DFT results

Compound; Symmetry; expt.; Method; Shear modulus [GPa]; Young's modulus [GPa]; Poisson ratio; Density [g/cm³]; Hydrostatic bulk modulus [GPa]; Universal anisotropy index
LaNiIrGe2; No. 129; -; DFT-r2SCAN; 77.8; 197; 0.27; 10.1; 141; 0.11
ScFeRh2; No. 225; -; DFT-r2SCAN; 74.9; 197; 0.31; 8.57; 175; 0.04
AuCu3-type TbTl3; -; -; DFT-r2SCAN; 18.6; 50.1; 0.35; 12.1; 55.6; 0.26
CaAu2; No. 74; -; DFT-r2SCAN; 16.0; 44.9; 0.40; 10.7; 71.9; 2.4
MgHfRhIr; F-43m; -; DFT-r2SCAN; 91.0; 235; 0.29; 13; 187; 0.03
LaZnSn; No. 194; -; DFT-r2SCAN; 44.6; 108; 0.22; 6.80; 62.4; 0.43
Ba2MnAs2; No. 72; -; r2SCAN+rVV10; 20.5; 52.9; 0.29; 5.23; 42.8; 0.39
HfNiPdZn; No. 216; -; DFT-r2SCAN; 37.2; 104; 0.40; 11.4; 166; 1.7
Ca3Zn2Al7; No. 166; -; DFT-r2SCAN; 46.9; 114; 0.21; 3.08; 65.6; 0.04
MgMnF6; R-3; density 3.39 g/cm³ (LiSbF6 type, X-ray density); r2SCAN+U; 38.1; 82.1; 0.08; 3.43; 27.7; 2.7
Ta6Cr7; No. 166; -; DFT-r2SCAN; 77.9; 211; 0.36; 12.7; 243; 0.02
Ta3Ir; No. 223; -; DFT-r2SCAN; 136; 348; 0.28; 18; 260; 0.50
NbPt6Zn; P4/mmm; -; DFT-r2SCAN; 94.8; 253; 0.33; 18.1; 250; 0.32
CaZnIn; P63/mmc; -; DFT-r2SCAN; 35.9; 85.4; 0.19; 5.12; 41.7; 0.70
Nb5Mn4Fe; No. 123; -; DFT-r2SCAN; 93.4; 245; 0.31; 8.61; 219; 0.48
Ti4CrSi3; No. 140; -; DFT-r2SCAN; 98.3; 240; 0.22; 4.68; 142; 0.33
BiAlF6; No. 148; -; DFT-r2SCAN; 23.9; 52.0; 0.09; 5.25; 17.8; 6.6
C9H10AsNO4; P-1; -; r2SCAN+rVV10; 6.4; 16.9; 0.32; 1.87; 13.3; 5.1
EuIrAl4Si2; No. 123; -; DFT-r2SCAN; 55.4; 141; 0.27; 5.84; 103; 0.12
Ca4OCl6; No. 186; -; DFT-r2SCAN; 18.7; 49.1; 0.32; 2.66; 44.6; 0.11
BaYPd2Ga2; No. 164; -; DFT-r2SCAN; 14.4; 40.1; 0.40; 6.81; 63.0; 0.52
Ta5Nb6Au; Immm; -; DFT-r2SCAN; 47.3; 131; 0.38; 12.8; 189; 0.02
Zn(H2PO4)2·2H2O; No. 14; -; r2SCAN+rVV10; 25.8; 66.7; 0.29; 2.68; 48.6; 0.85
Ba3Au2Si4; No. 12; -; DFT-r2SCAN; 32.2; 81.8; 0.27; 6.34; 59.0; 0.17
Li2CeS3; No. 15; -; DFT-r2SCAN; 23.9; 61.1; 0.28; 3.42; 44.9; 0.20
CaSb2S4; No. 5; -; r2SCAN+rVV10; 9.5; 25.8; 0.36; 3.86; 28.7; 10
Mg2Ni3Cu; R-3m; -; DFT-r2SCAN; 61.7; 160; 0.29; 6.09; 129; 0.21
Sc8As4Se3; C2/m; -; DFT-r2SCAN; 53.7; 132; 0.23; 4.65; 81.7; 0.45
Zr2Ni3CuIn2; P3m1; -; DFT-r2SCAN; 57.5; 152; 0.32; 8.40; 143; 0.09
ThCr2Si2-type SrCo2P2; I4/mmm; -; DFT-r2SCAN; 52.2; 131; 0.26; 5.39; 89.4; 0.86
Ba4AgZn3; No. 25; -; DFT-r2SCAN; 5.2; 14.5; 0.39; 4.99; 21.4; 3.6
C4H8ClLiO2; No. 19; -; r2SCAN+rVV10; 7.5; 19.0; 0.27; 1.44; 13.3; 0.84